First-principles data

PdTlF6 [#14] by HSE06 -> mean altermagnetic splitting in HSE06 0.005 eV
Mn8Ge [#139], (211) face by r2SCAN -> surface energy 1.72 J/m²
CdBa2Te3 [#62], (001) face by r2SCAN -> surface energy 0.32 J/m²
CuNb2Si2 [#127] by r2SCAN+rVV10 -> magnetic moment 0.00 μB per atom
WTiY2O8 [#5] by r2SCAN -> bulk modulus 155 GPa
RbHCl2 [I4/mcm] by r2SCAN -> magnetic moment 0.00 μB per atom
LiPH2Se2 [#12] by r2SCAN -> magnetic moment 0.00 μB per atom
cubic SnBaO3 [#221], (211) face by r2SCAN -> surface energy 1.40 J/m²
ZrAsTe [Immm] by r2SCAN+rVV10 -> bulk modulus 88 GPa
Zr4WC4 [I4/m] by r2SCAN -> density 8.06 g/cm³, energy above competing phases 133 meV/atom, cohesive energy 7.56 eV/atom, states at Fermi level 0.38 per eV per atom
NbNaO2 [#194] by the RPA on the bulk modulus (on PBEsol's orbitals) -> bulk modulus by the RPA 157 GPa
SeI3 [C2/m] by optB86b-vdW -> binding energy of chains 190 meV/Å, free chain's energy above the lowest solid 190 meV/Å
Al5Mn2 [#194] by r2SCAN -> volume 14.6 Å³ per atom
Rb3Hg4Bi2 [C2/m], (310) surface by r2SCAN+rVV10 -> surface energy 0.36 J/m²
Sb2Se2S [#166] by rVV10 -> magnetic moment 0.00 μB per atom
K2AlH4F [P4/mmm] by HSE06 -> theoretical least direct gap 3.73 eV
MgGa2Se4 [I-4], (100) surface by r2SCAN+rVV10 -> surface energy 0.68 J/m²
MnGe [P63/mmc], (11-22) surface by r2SCAN -> surface energy 1.29 J/m²
Mg4SiS6 [Cc], (11-1) surface by r2SCAN -> surface energy 0.51 J/m²
InAsS3 [#8] by HSE06 -> theoretical least direct gap 2.00 eV
A15 RhNb3 by r2SCAN -> magnetic moment 0.00 μB per atom
Al2Co3Ge2 [#71], (011) face by r2SCAN -> work function 4.50 eV
K2Al2O7H6 [#41] by r2SCAN, Reuss's bound at 300 K -> Reuss bulk modulus at 300 K by r2SCAN 28.3 GPa
Ca2SnS4 [Pnma], (010) surface by r2SCAN+rVV10 -> surface energy 0.74 J/m²